Computed values

Crystal & System & Theory & Remark & Interaction energy at a separation of 0.07 Å [eV] & Interaction energy at a separation of 0.1 Å [eV] & Interaction energy at a separation of 0.125 Å [eV] & Interaction energy at a separation of 0.15 Å [eV] & Interaction energy at a separation of 0.2 Å [eV] & Interaction energy at a separation of 0.25 Å [eV] \\
\hline
two-atom system of uncharged H and Hf in free space & ΔE = E$_{pair}$ − ΣE_atom, lowest electronic state identified & scalar-relativistic LDA & not checked against measurements & 7912.5 & 4513.8 & 3098.5 & 2229.2 & 1247.2 & 754.2 \\